HSE06 predicts that the F(O)–Nb(Hf) center in monoclinic hafnium dioxide (space group No. 14) (charge -1, spin 1/2, on the O site with 3 Hf at a mean 2.08 Å, about C1 symmetry, nucleus: Nb with 6 O at 2.10 to 2.28 Å and 1 F at 2.24 Å, part of the defect and with the most spin) (remark: transition-metal guests' couplings missed their lab check; this charge is never the stable one; much of the isotropic part may be the PAW potential's error; the PAW potential put a test molecule's isotropic part far off; the orbital term is left out, and may be large) has an isotropic hyperfine parameter a(⁹³Nb) of -406 MHz.

PBEsol on HSE06 geometries gives the Ge(Zr)–Nb(Zr) center in monoclinic zirconium oxide (charge 0, spin 1/2, about C1 symmetry, nucleus: Nb with 7 O at 1.94 to 2.30 Å, part of the defect, 3.88 Å from the atom with the most spin) (remark: transition-metal guests' couplings missed their lab check; this charge is never the stable one) an isotropic hyperfine parameter a(⁹³Nb) of -8.46 MHz and an axial part (A∥ − A_iso)/2 of the niobium-93 hyperfine tensor of 2.88 MHz.